DFT results

Task: estimate the r2SCAN with HSE06 band edges result for a La_Ca center in tricalcium tungstate (space group P2_1/c) (4e site (0.23, 0.06, 0.74)) (remark: further charges may be stable).
Answer: transition level above valence band (+1/0) 3.94 eV and transition level below conduction band (+1/0) 0.74 eV

Q: What does r2SCAN give for V6GeSb(111) (space group Pm-3) (outermost layer Ge, subsurface 3 V)?
A: The work function is 4.20 eV.

Task: estimate the r2SCAN result for the (110) surface of MnFe4B2P (space group I4/mcm) (ending in half a plane of Fe over Mn2P2).
Answer: work function 4.24 eV

Q: What does r2SCAN give for TaMgLaSrO6(010) (space group Pc) (outermost layer O, subsurface O and La)?
A: The surface energy is 1.44 J/m².

Task: estimate the r2SCAN result for RuTa(100) (space group P4/mmm) (outermost layer Ta, subsurface Ru and, on the other side, outermost layer Ru, subsurface Ta).
Answer: mean surface energy 2.89 J/m² and mean tensile surface stress averaged over directions 2.1 N/m

Q: What does HSE06 give for V_Si–C_Si in low quartz (silicon dioxide) (remark: C_Si–v_Si(0) may not be converged; C_Si–v_Si can rearrange into a lower defect; shallow levels aren't counted)?
A: The highest stable charge is 0 e.

Task: estimate the HSE06 result for molybdenum(VI) oxide(110) (space group Pna2_1) (outermost layer half a plane of O, subsurface half a plane of O and Mo2O3, from the bulk band edges).
Answer: electron affinity 5.70 eV
Experiment gives MoO3 (Pnma) an electron affinity of 6.4 eV.

Task: estimate the r2SCAN result for F_i–F_C in 4H-silicon carbide.
Answer: transition level above valence band (+2/+1) 1.82 eV and transition level above valence band (+1/0) 2.25 eV

Task: estimate the DD-RSH-CAM result for a Sn_In center in indium gallium zinc oxide (space group R3m) (remark: further charges may be stable).
Answer: transition level above valence band (+1/0) 4.44 eV and transition level below conduction band (+1/0) 0.03 eV

Task: estimate the r2SCAN with HSE06 band edges result for a V_O center in ScBa2O3F (space group I4mm) (4b position, fractional coordinates 0, 0.5, 0.14) (remark: further charges may be stable).
Answer: transition level above valence band (+2/+1) 2.83 eV, transition level below conduction band (+2/+1) 2.21 eV, transition level above valence band (+1/0) 3.90 eV and transition level below conduction band (+1/0) 1.14 eV

Task: estimate the r2SCAN with HSE06 band edges result for interstitial H in NaHf2(AsO4)3 (space group R-3c) (in the growth that favours it most).
Answer: formation energy with Fermi level at valence band top (charge +1) -2.13 eV, formation energy with Fermi level at valence band top (charge 0) 1.95 eV and formation energy with Fermi level at valence band top (charge -1) 5.07 eV

Q: What does HSE06 give for C3H4KN7O(001) (space group P2_1) (outermost layer H, subsurface HNO, from the bulk band edges)?
A: The electron affinity is 1.82 eV.

Q: What does r2SCAN with HSE06 band edges give for a Zr_Y center in YSr2SbO6 (space group P2_1/c) (remark: further charges may be stable)?
A: The unpaired electrons (charge +1) is 0.00 and the unpaired electrons (charge 0) is 1.

Task: estimate the r2SCAN with HSE06 band edges result for a Ca_i center in brownmillerite-type dicalcium aluminate (remark: further charges may be stable).
Answer: transition level above valence band (+2/0) 4.52 eV and transition level below conduction band (+2/0) 0.78 eV

Q: What does HSE06 give for the (111) surface of Cu3GaAl2Se6 (space group C2) (ending in 3 Se over Ga2Al, 3 Se and 3 Al, from the bulk band edges)?
A: The ionization potential is 5.86 eV.

Q: What does r2SCAN with HSE06 band edges give for Nd vacancy in NdGa3(BO3)4 (space group R32) (remark: further charges may be stable)?
A: The emission width at 300 K (electron capture at charge -2) is 0.87 eV.

Q: What does r2SCAN+rVV10 with HSE06 band edges give for a Li_Mg center in ordered MgTe0.75S0.25 (space group Pmn2_1) (Wyckoff position 4b at (0.23, 0.68, 0.0), most favourable chemical potential limit for the defect) (remark: further charges may be stable)?
A: The formation energy with Fermi level in mid gap is 0.24 eV.

Task: estimate the r2SCAN with HSE06 band edges result for F on Se's site in Al2GeSe (space group I-42d).
Answer: zero phonon line (electron capture at charge 0) 0.95 eV, relaxation energy (electron capture at charge 0) 0.75 eV, mean phonon energy (electron capture at charge 0) 19 meV, lower bound on the Huang Rhys factor (electron capture at charge 0) 40.1 and classical barrier to nonradiative capture (electron capture at charge 0) 0.01 eV

Task: estimate the r2SCAN result for a small hole polaron in ZnAg2SiS4 (space group Pmn2_1) (remark: no self-trapped carrier was found).
Answer: trapping energy 0.00 eV

Q: What does r2SCAN give for inverse spinel zinc orthostannate(110) (space group Imma) (outermost layer half a plane of Zn, subsurface ZnSnO4, from the bulk band edges)?
A: The ionization potential is 6.12 eV.
Experimentally, Zn2SnO4 (Fd-3m) has an ionisation energy of 7.94 eV.

Q: What does r2SCAN+rVV10 give for the (001) surface of Sn5Se6 (space group C2/m) (ending in half a plane of Sn over Se)?
A: The work function is 4.48 eV.

Task: estimate the r2SCAN+rVV10 with HSE06 band edges result for Sn on As's site in orpiment (As2S3) (space group P21/c) (site 4e at 0.38 0.18 0.01).
Answer: emission width at 300 K (electron capture at charge 0) 0.37 eV

Task: estimate the r2SCAN with HSE06 band edges result for F on O's site in Sm(IO3)3 (space group P21/c) (site 4e at 0.36 0.66 0.05, in equilibrium with the phases into which the crystal would decompose).
Answer: formation energy with Fermi level at valence band top (charge +1) -0.71 eV and formation energy with Fermi level at valence band top (charge -1) 4.53 eV

Task: estimate the r2SCAN with HSE06 band edges result for a P_i center in chalcopyrite zinc silicon phosphide (space group I-42d).
Answer: zero phonon line (electron capture at charge +1) 1.04 eV and relaxation energy (electron capture at charge +1) 0.81 eV

Q: What does r2SCAN with HSE06 band edges give for vanadium substituting for W in tungsten dinitride (space group Fd-3m) (host decomposition products as atomic reservoirs)?
A: The formation energy with Fermi level in mid gap is 1.93 eV.

Q: What does r2SCAN+rVV10 with HSE06 band edges give for a H_i center in antimony(III) phosphate (space group P2_1/m) (at the chemical potential limit most favorable to the defect)?
A: The formation energy with Fermi level in mid gap is 1.39 eV.

Task: estimate the HSE06 result for vanadium substituting for Hf in ordered Hf0.5Ti0.5O2 (space group P-1) (remark: further charges may be stable).
Answer: emission width at 300 K (hole capture at charge -1) 0.69 eV

Task: estimate the r2SCAN+U result for a V_Ba^× center in Mo2Ba5O10 (space group Cc) (lattice site 4a (0.01 0.32 0.88), μ_Ba at the Ba-rich limit).
Answer: defect formation energy 2.94 eV

Task: estimate the r2SCAN result for a V_Mg^× center in Al4CuMg (space group Cmcm) (magnesium chemical potential at its upper limit).
Answer: defect formation energy 0.84 eV

Q: What does r2SCAN give for Ni4WP16(001) (space group C2/c) (outermost layer P, subsurface P and NiP)?
A: The outer atoms move out from slab middle (P) is -0.09 Å.

Task: estimate the r2SCAN result for Hf4TaC5 (space group R-3m).
Answer: energy of formation -1.03 eV per atom

Task: estimate the r2SCAN result for Mo2V5(100) (space group C2/m) (outermost layer half a plane of V, subsurface Mo, V and V).
Answer: outer atoms move out from slab middle (V) -0.32 Å